Simulation summary

Compound & Symmetry & Case & Method & Remark & Result \\
\hline
Ag1 Lu1 O1 S1 & Cmme, #67 & - & r2SCAN & - & mean atomic volume 17.1 Å³ per atom \\
MgYAlSi2 & P3m1 & - & PET-OMat-S (machine-learned potential) & - & c$_{44}$ 49.99 GPa; Voigt-Reuss-Hill Poisson ratio ν$_{VRH}$ 0.223; speed of sound (longitudinal, polycrystalline) 6.308 km s⁻¹; v$_{t}$ (polycrystal) 3.768 km s⁻¹; Debye temperature from elastic constants 447.2 K \\
Ag1 Ge2 P4 Si1 & Fmm2, #42 & - & PBEsol & - & Debye temperature from elastic constants 354.4 K \\
Mo3 Nb2 Si1 & Cmmm, #65 & - & WC & doubtful: it includes the strain energy of another functional's geometry & E$_{form}$ -0.16 eV per atom \\
Sb3AsO4F4 & P1 & - & SevenNet-l3i5+D3(BJ) (machine-learned potential) & doubtful: it relaxed to a cell whose proportions differ from the given one's by over 8% & shear modulus (VRH average) 10.78 GPa; Hill Young's modulus E$_{H}$ 25.67 GPa; highest zone-center phonon frequency of the computed cell 727.1 cm^-1; AsOF–SbOF mixing energy (P21 endmembers as reference) 8.238 meV per atom; Voigt-Reuss-Hill Poisson ratio ν$_{VRH}$ 0.190 \\
Ru3 Ta1 & I4/mmm, #139 & - & r2SCAN & - & E$_{form}$ -0.14 eV per atom \\
Al1 Br1 Hg1 S1 & P3m1, #156 & cell parameters taken from HgAlSCl & vdW-DF3-opt2 & without LO-TO splitting & top zone-centre optical mode 503 cm^-1 \\
orthorhombic Br₃NaSn & Cmc2₁, #36 & ε_biax = +1% in the (010) plane & LC-ωPBE & - & theoretical VBM–CBM gap 7.36 eV \\